Calculated properties

When Cr substituting for Zr in monoclinic ZrO2 (charge -1, spin 3/2, about C1 symmetry, nucleus: Zr with 7 O at 2.05 to 2.31 Å, 3.3 Å from the atom with the most spin) is calculated with DD-PBE0 on HSE06 geometries (remark: hardly checked against measurements for such a metal; the isotropic part is numerically unsure by about 3 MHz; the isotropic part lacks core polarization), the isotropic ⁹¹Zr hyperfine coupling a is -2.65 MHz.